Relaxed structures from a DFT study of Fe on Ga's site at the perfect screw dislocation in GaAs (F-43m)

They can include metastable forms and reference structures, such as a clean host or a free molecule. Learned potentials proposed many of the starting structures, and made any amorphous part.

The defect in the dipole's cell (As288FeGa287, net moment 3 μB), relaxed in r2SCAN:
576
Lattice="21.2493 -19.6576 2.0034 20.655 19.6576 -2.0062 0 0 16.0337" pbc="T T T"
Ga 30.107 10.229 -0.965
As 13.843 9.346 -0.753
As 27.776 9.463 -0.752
Ga 13.839 6.891 -0.681
As 25.466 6.179 -0.563
Ga 16.155 10.181 -0.601
Ga 23.125 10.26 -0.567
As 16.154 12.638 -0.567
Ga 25.43 13.558 -0.589
As 18.51 6.125 -0.508
Ga 20.822 6.964 -0.489
As 20.811 9.42 -0.531
As 23.114 12.717 -0.505
Ga 18.465 13.476 -0.474
Ga 18.54 3.672 -0.364
As 18.441 15.929 -0.325
Ga 20.74 16.784 -0.292
Ga 40.732 0.401 0.03
As 20.662 19.233 -0.023
Ga 5.788 0.483 0.116
Ga 30.048 0.538 0.277
As 25.705 -3.656 0.378
Ga 14.123 -2.956 0.383
As 5.688 2.924 0.389
Ga 28.021 -2.808 0.46
Ga 35.948 3.589 0.471
Ga 8.004 3.698 0.622
As 11.853 -3.883 0.697
As 33.638 2.698 0.717
As 8.01 6.165 0.733
As 30.409 -6.934 0.828
Ga 11.811 -6.299 0.778
Ga 31.289 6.949 0.918
As 10.336 9.408 0.976
As 31.292 9.409 0.99
As 9.46 -6.972 1.125
Ga 10.33 6.945 1.059
Ga 32.715 -6.121 1.18
As 28.941 6.252 1.221
Ga 12.666 10.186 1.199
As 32.7 -3.627 1.262
As 12.726 2.784 1.329
Ga 28.95 3.831 1.297
Ga 26.616 10.279 1.295
As 15.017 6.092 1.37
Ga 24.303 6.997 1.448
As 17.324 9.381 1.42
As 24.297 9.454 1.421
As 26.616 12.741 1.367
Ga 14.971 13.484 1.404
Ga 35.021 -2.851 1.526
Ga 7.04 -2.768 1.532
Ga 15.03 3.634 1.518
As 21.991 6.155 1.523
Ga 17.331 6.924 1.472
Ga 19.638 10.218 1.473
As 19.626 12.672 1.525
Ga 21.936 13.514 1.524
As 4.739 -3.64 1.589
As 26.663 2.906 1.576
As 10.711 -0.568 1.662
As 19.711 2.851 1.677
Ga 22.014 3.699 1.662
As 21.9 15.967 1.684
As 34.913 -0.367 1.844
Ga 12.945 0.369 1.918
Ga 26.628 0.437 1.885
As 17.504 -0.453 2.021
As 24.355 -0.396 1.972
Ga 2.283 0.439 2.01
Ga 19.797 0.403 1.965
Ga 37.247 0.386 2.034
As 6.956 -0.333 2.1
As 20.004 -16.807 2.304
Ga 22.308 -15.953 2.314
As 22.2 -3.692 2.282
Ga 17.571 -2.904 2.273
Ga 24.503 -2.836 2.316
As 22.283 -13.499 2.45
As 19.922 -6.991 2.442
Ga 22.233 -6.145 2.443
As 15.27 -3.753 2.405
As 37.179 2.827 2.412
Ga 4.533 3.732 2.411
Ga 17.619 -12.754 2.503
Ga 24.595 -12.661 2.52
As 17.616 -10.292 2.55
As 24.594 -10.202 2.547
Ga 19.931 -9.448 2.495
Ga 15.28 -6.207 2.542
As 15.299 -13.594 2.611
As 26.913 -6.902 2.6
As 29.273 -3.622 2.599
Ga 10.612 -2.914 2.616
Ga 26.907 -9.358 2.677
As 9.175 3.013 2.724
Ga 12.965 -9.479 2.767
As 12.969 -7.028 2.779
Ga 29.244 -6.091 2.775
Ga 32.464 3.668 2.778
Ga 30.046 0.608 2.884
As 32.471 6.125 2.864
Ga 30.112 10.247 3.047
Ga 9.074 0.608 3.071
As 11.522 6.111 3.132
As 33.917 -7.016 3.181
Ga 8.289 -6.101 3.193
Ga 11.524 3.643 3.228
Ga 31.573 -2.898 3.337
As 30.123 3.012 3.257
Ga 13.84 6.922 3.329
Ga 27.781 7.011 3.279
As 13.83 9.386 3.256
As 27.783 9.466 3.273
As 8.314 -3.629 3.367
As 25.467 6.187 3.447
Ga 16.147 10.204 3.398
Ga 23.122 10.252 3.442
As 16.137 12.667 3.426
Ga 25.427 13.549 3.412
As 36.208 -3.703 3.53
As 18.504 6.113 3.499
Ga 20.816 6.957 3.516
As 20.808 9.413 3.476
As 23.113 12.708 3.501
Ga 18.454 13.488 3.533
As 16.217 2.811 3.582
Ga 18.529 3.657 3.645
Ga 25.488 3.732 3.562
Ga 38.522 -2.896 3.692
Ga 3.544 -2.833 3.653
As 23.185 2.888 3.684
As 18.424 15.942 3.684
Ga 20.726 16.793 3.72
As 27.925 -0.328 3.871
As 3.385 -0.394 3.998
As 20.964 -0.423 3.991
As 38.473 -0.449 3.97
Ga 16.265 0.371 3.964
Ga 23.243 0.439 3.957
Ga 33.922 0.4 4.037
Ga 40.759 0.408 4.014
As 20.641 19.241 4.007
As 13.937 -0.483 4.069
Ga 5.652 0.439 4.081
As 23.48 -16.77 4.294
Ga 18.832 -15.99 4.341
As 18.739 -3.726 4.291
Ga 21.039 -2.872 4.258
As 31.689 -0.556 4.29
Ga 18.763 -6.18 4.441
As 25.695 -3.636 4.383
Ga 14.079 -2.927 4.39
Ga 27.998 -2.764 4.434
As 5.708 2.908 4.399
As 18.804 -13.536 4.485
As 25.762 -13.473 4.53
Ga 21.116 -12.694 4.463
As 21.106 -10.238 4.502
Ga 23.421 -9.397 4.535
As 16.454 -7.021 4.532
As 23.413 -6.94 4.472
Ga 35.983 3.64 4.477
Ga 16.458 -9.476 4.571
Ga 25.728 -6.095 4.559
Ga 14.142 -12.758 4.66
Ga 28.075 -12.652 4.699
As 14.146 -10.307 4.722
As 28.077 -10.2 4.703
As 11.745 -3.663 4.682
As 33.676 2.801 4.669
Ga 7.996 3.833 4.682
As 30.412 -6.965 4.843
Ga 11.759 -6.148 4.779
As 7.987 6.255 4.757
Ga 30.402 -9.42 4.93
Ga 31.277 6.95 4.928
As 10.338 9.413 4.987
As 31.286 9.408 4.998
As 9.451 -6.946 5.141
Ga 10.333 6.956 5.066
Ga 32.763 -6.29 5.186
As 28.958 6.166 5.243
Ga 12.664 10.185 5.244
As 32.806 -3.874 5.258
Ga 28.951 3.699 5.35
Ga 26.604 10.289 5.302
As 12.719 2.735 5.367
As 15.011 6.075 5.372
As 17.32 9.381 5.416
As 24.292 9.449 5.431
As 26.6 12.741 5.379
Ga 14.979 13.451 5.438
Ga 7.059 -2.81 5.507
Ga 15.027 3.61 5.533
As 21.986 6.156 5.53
Ga 17.326 6.92 5.475
Ga 24.297 6.992 5.459
Ga 19.636 10.217 5.478
As 19.627 12.675 5.526
Ga 21.94 13.519 5.528
As 4.745 -3.656 5.59
Ga 35.072 -2.941 5.571
As 26.638 2.924 5.585
Ga 9.037 0.555 5.678
As 19.71 2.851 5.682
Ga 22.013 3.703 5.665
As 21.908 15.975 5.685
Ga 26.74 0.483 5.847
As 35.143 -0.494 5.927
Ga 19.782 0.401 5.94
As 17.499 -0.461 5.968
As 6.828 -0.39 6.032
As 24.436 -0.379 5.977
Ga 37.384 0.382 6.033
Ga 12.85 0.329 6.133
Ga 2.279 0.439 6.059
As 20.011 -16.804 6.308
Ga 22.312 -15.957 6.319
As 22.21 -3.681 6.299
Ga 17.562 -2.909 6.268
Ga 24.513 -2.822 6.332
As 15.263 -3.761 6.385
As 37.196 2.815 6.406
Ga 4.53 3.729 6.394
As 22.288 -13.502 6.457
Ga 17.631 -12.73 6.514
Ga 24.599 -12.662 6.529
Ga 19.938 -9.436 6.507
As 19.929 -6.98 6.456
Ga 15.278 -6.214 6.538
Ga 22.24 -6.137 6.455
As 15.318 -13.561 6.627
As 17.625 -10.274 6.563
As 24.59 -10.207 6.554
As 26.9 -6.927 6.602
As 29.224 -3.651 6.575
Ga 12.96 -9.48 6.743
Ga 26.908 -9.384 6.678
As 12.96 -7.026 6.726
As 9.168 2.869 6.656
Ga 29.22 -6.108 6.772
Ga 10.61 -3.015 6.83
Ga 32.43 3.648 6.805
As 31.65 -0.583 6.887
As 32.459 6.111 6.868
Ga 31.562 -3.01 7.142
As 10.695 -0.59 7.086
As 11.506 6.101 7.136
Ga 30.105 10.235 7.058
Ga 8.268 -6.109 7.215
Ga 11.478 3.639 7.204
As 33.912 -7.02 7.255
As 30.118 2.878 7.332
Ga 13.838 6.889 7.335
Ga 27.771 7.02 7.254
As 13.842 9.342 7.263
As 27.775 9.467 7.267
As 8.272 -3.651 7.407
Ga 16.155 10.176 7.41
Ga 23.124 10.26 7.45
As 16.154 12.63 7.441
Ga 25.43 13.557 7.428
As 18.509 6.127 7.506
As 25.465 6.182 7.454
Ga 20.821 6.964 7.527
As 20.81 9.42 7.484
As 23.114 12.717 7.511
Ga 18.461 13.474 7.542
As 36.214 -3.754 7.586
As 16.241 2.817 7.598
Ga 25.481 3.727 7.599
Ga 38.512 -2.906 7.719
Ga 3.558 -2.826 7.655
As 23.175 2.888 7.691
Ga 18.54 3.673 7.652
As 18.436 15.929 7.692
Ga 20.735 16.784 7.726
As 27.779 -0.39 7.945
Ga 33.801 0.331 7.856
Ga 23.227 0.438 7.933
As 38.451 -0.461 8.033
As 3.479 -0.383 8.017
As 20.932 -0.419 7.986
Ga 16.429 0.381 7.968
As 20.644 19.231 8.006
As 14.188 -0.504 8.057
Ga 40.73 0.402 8.053
Ga 5.784 0.481 8.137
As 23.474 -16.767 8.308
Ga 18.839 -15.987 8.35
As 18.723 -3.72 8.297
Ga 21.025 -2.868 8.262
Ga 29.986 0.56 8.291
Ga 18.753 -6.175 8.449
As 25.697 -3.657 8.395
Ga 14.124 -2.955 8.4
As 5.685 2.921 8.408
As 18.81 -13.536 8.491
As 25.763 -13.473 8.543
Ga 21.119 -12.695 8.469
As 21.108 -10.241 8.509
Ga 23.421 -9.402 8.544
As 16.441 -7.014 8.542
As 23.41 -6.948 8.483
Ga 28.01 -2.81 8.473
Ga 35.977 3.606 8.465
Ga 16.447 -9.471 8.581
Ga 25.724 -6.11 8.566
As 33.669 2.731 8.637
Ga 8.001 3.695 8.64
Ga 14.13 -12.744 8.669
Ga 28.071 -12.632 8.743
As 14.125 -10.282 8.731
As 28.075 -10.183 8.729
As 11.854 -3.882 8.714
As 30.402 -6.948 8.845
Ga 11.812 -6.298 8.796
As 8.007 6.161 8.751
Ga 30.408 -9.412 8.942
Ga 31.287 6.952 8.939
As 10.333 9.399 8.995
As 31.292 9.411 9.011
As 9.46 -6.968 9.145
Ga 10.327 6.939 9.077
Ga 32.71 -6.148 9.201
As 28.939 6.256 9.238
Ga 12.663 10.171 9.218
As 32.696 -3.666 9.285
As 12.726 2.784 9.347
Ga 28.949 3.834 9.311
Ga 26.616 10.279 9.314
As 15.016 6.092 9.387
As 17.323 9.379 9.436
As 24.296 9.454 9.439
As 26.616 12.741 9.385
Ga 14.98 13.436 9.431
Ga 7.041 -2.77 9.55
Ga 15.03 3.634 9.535
As 21.991 6.156 9.54
Ga 17.331 6.923 9.488
Ga 24.303 6.997 9.467
Ga 19.637 10.216 9.489
As 19.625 12.671 9.54
Ga 21.935 13.513 9.54
As 4.739 -3.641 9.606
Ga 35.028 -2.926 9.581
As 26.662 2.906 9.591
As 10.712 -0.568 9.679
As 19.71 2.852 9.694
Ga 22.013 3.7 9.68
As 21.899 15.966 9.7
As 34.89 -0.487 9.921
Ga 12.946 0.369 9.935
Ga 26.603 0.437 9.899
As 17.504 -0.452 10.039
As 24.337 -0.397 9.99
Ga 2.27 0.437 10.035
Ga 19.797 0.404 9.983
Ga 37.209 0.371 10.034
As 6.957 -0.334 10.118
As 20.005 -16.806 10.322
Ga 22.308 -15.953 10.333
As 22.196 -3.692 10.3
Ga 17.571 -2.904 10.291
Ga 24.497 -2.837 10.334
As 15.271 -3.752 10.422
As 37.162 2.811 10.422
Ga 4.529 3.728 10.43
As 22.283 -13.499 10.468
Ga 17.624 -12.745 10.518
Ga 24.594 -12.663 10.537
Ga 19.933 -9.445 10.513
As 19.922 -6.989 10.46
Ga 22.232 -6.145 10.461
As 15.308 -13.586 10.621
As 17.619 -10.286 10.566
As 24.591 -10.205 10.564
As 26.907 -6.908 10.616
Ga 15.281 -6.206 10.56
As 29.258 -3.634 10.609
Ga 10.612 -2.915 10.633
Ga 26.904 -9.363 10.693
As 9.174 3.012 10.741
Ga 12.966 -9.478 10.787
As 12.97 -7.028 10.797
Ga 29.236 -6.101 10.789
Ga 32.476 3.623 10.784
Ga 30.02 0.606 10.878
As 32.478 6.091 10.868
Ga 9.076 0.607 11.088
Ga 30.114 10.239 11.069
As 33.916 -7.036 11.203
Ga 8.29 -6.103 11.214
Ga 11.523 3.641 11.246
As 11.522 6.109 11.15
Ga 31.557 -2.926 11.344
As 30.124 3.004 11.265
Ga 13.84 6.919 11.348
Ga 27.782 7.008 11.298
As 13.83 9.38 11.277
As 27.783 9.464 11.292
As 8.315 -3.631 11.385
Ga 16.151 10.19 11.423
Ga 25.426 13.548 11.429
As 18.503 6.114 11.516
As 25.468 6.186 11.465
Ga 20.816 6.957 11.534
As 20.807 9.413 11.493
Ga 23.121 10.252 11.459
As 16.143 12.646 11.456
As 23.113 12.708 11.517
As 36.223 -3.773 11.556
As 16.217 2.811 11.599
Ga 25.489 3.731 11.58
Ga 18.455 13.482 11.551
Ga 38.515 -2.91 11.714
Ga 3.544 -2.835 11.67
As 23.185 2.888 11.702
Ga 18.528 3.657 11.663
As 18.426 15.937 11.703
Ga 20.727 16.789 11.737
As 27.909 -0.332 11.876
As 38.412 -0.462 11.997
As 3.385 -0.396 12.015
As 20.962 -0.423 12.012
Ga 16.265 0.371 11.982
Ga 23.241 0.439 11.981
Ga 40.717 0.398 12.043
As 20.634 19.238 12.018
As 13.937 -0.483 12.087
Ga 33.88 0.335 12.089
Ga 5.652 0.439 12.098
As 23.473 -16.772 12.315
As 18.738 -3.727 12.31
Ga 21.038 -2.872 12.277
As 31.637 -0.584 12.271
Ga 18.818 -16.002 12.357
As 25.692 -3.638 12.399
Ga 14.078 -2.928 12.408
Ga 27.994 -2.764 12.447
As 5.708 2.907 12.416
As 18.798 -13.545 12.501
As 25.758 -13.476 12.549
Ga 21.11 -12.699 12.481
As 21.104 -10.242 12.519
As 16.453 -7.024 12.55
As 23.411 -6.942 12.49
Ga 18.762 -6.181 12.459
Ga 35.973 3.619 12.496
Ga 16.456 -9.479 12.588
Ga 23.419 -9.4 12.552
Ga 25.727 -6.096 12.576
Ga 14.144 -12.768 12.673
Ga 28.072 -12.656 12.717
As 14.145 -10.315 12.739
As 28.073 -10.204 12.72
As 11.745 -3.664 12.7
As 33.674 2.756 12.688
Ga 7.996 3.833 12.7
Ga 11.759 -6.15 12.797
As 7.987 6.255 12.774
Ga 30.398 -9.426 12.947
As 30.406 -6.973 12.857
Ga 31.29 6.914 12.945
As 10.338 9.414 13.005
As 31.292 9.383 13.016
Ga 10.333 6.956 13.084
As 9.453 -6.952 13.162
Ga 32.756 -6.304 13.201
As 32.794 -3.893 13.268
As 28.963 6.155 13.26
Ga 12.664 10.187 13.262
Ga 26.604 10.288 13.32
As 12.72 2.735 13.385
Ga 28.958 3.689 13.368
As 15.012 6.075 13.391
As 17.322 9.377 13.441
As 24.292 9.448 13.448
As 26.6 12.74 13.396
Ga 7.06 -2.811 13.523
As 21.986 6.156 13.548
Ga 17.327 6.918 13.496
Ga 24.297 6.991 13.476
Ga 19.638 10.216 13.496
As 19.63 12.673 13.544
Ga 14.981 13.445 13.462
Ga 21.942 13.518 13.545
As 4.746 -3.656 13.606
Ga 35.073 -2.994 13.568
As 26.642 2.919 13.602
Ga 15.028 3.609 13.551
Ga 9.04 0.555 13.693
As 19.71 2.851 13.699
Ga 22.013 3.702 13.683
As 21.912 15.974 13.701
Ga 26.753 0.479 13.869
As 35.055 -0.585 14.012
As 17.499 -0.462 13.986
As 6.832 -0.39 14.047
As 24.445 -0.38 13.999
Ga 19.781 0.401 13.96
Ga 12.85 0.328 14.15
Ga 37.307 0.347 14.084
Ga 2.275 0.439 14.072
As 19.992 -16.812 14.329
Ga 22.299 -15.963 14.338
As 22.211 -3.682 14.317
Ga 17.561 -2.91 14.285
As 15.262 -3.763 14.403
Ga 24.515 -2.823 14.351
As 37.162 2.791 14.439
Ga 4.529 3.731 14.41
As 22.282 -13.507 14.474
Ga 17.625 -12.74 14.531
Ga 24.595 -12.663 14.547
Ga 19.935 -9.44 14.524
As 19.928 -6.984 14.474
Ga 22.24 -6.138 14.472
As 15.312 -13.578 14.643
As 17.622 -10.282 14.58
As 24.59 -10.207 14.572
As 26.907 -6.92 14.618
Ga 15.276 -6.218 14.555
As 29.235 -3.633 14.587
Ga 26.91 -9.38 14.695
As 12.959 -7.033 14.744
As 9.17 2.869 14.673
Ga 12.96 -9.489 14.76
Ga 29.23 -6.097 14.787
Ga 10.609 -3.016 14.846
As 31.729 -0.541 14.834
Ga 32.439 3.584 14.848
As 32.469 6.069 14.894
Ga 31.578 -2.968 15.145
As 10.696 -0.59 15.102
Ga 8.268 -6.109 15.232
Ga 11.479 3.64 15.221
As 11.507 6.103 15.153
As 33.912 -7.018 15.273
Ga 27.774 7.016 15.271
As 8.272 -3.652 15.424
As 30.114 2.863 15.357
As 36.215 -3.76 15.603
As 16.241 2.817 15.615
Ga 25.484 3.724 15.615
Ga 38.514 -2.911 15.737
Ga 3.56 -2.826 15.67
As 23.177 2.887 15.707
Fe 33.773 0.39 15.853
As 3.484 -0.382 16.026
As 20.937 -0.42 16.004
As 27.816 -0.39 15.967
Ga 16.428 0.38 15.985
Ga 23.234 0.437 15.953
As 14.187 -0.505 16.074
As 38.453 -0.465 16.051
As 23.471 -16.768 16.324
As 18.723 -3.722 16.314
Ga 21.025 -2.869 16.28
Ga 18.813 -16.005 16.373
As 18.799 -13.549 16.509
Ga 21.111 -12.703 16.487
As 21.105 -10.247 16.526
As 23.412 -6.949 16.499
Ga 18.751 -6.178 16.466
As 25.764 -13.471 16.559
Ga 16.445 -9.477 16.598
Ga 23.419 -9.404 16.561
As 16.44 -7.018 16.559
Ga 25.728 -6.109 16.583
Ga 14.128 -12.758 16.686
As 14.124 -10.292 16.749
As 28.079 -10.177 16.745
Ga 28.072 -12.628 16.759
Ga 30.412 -9.401 16.957
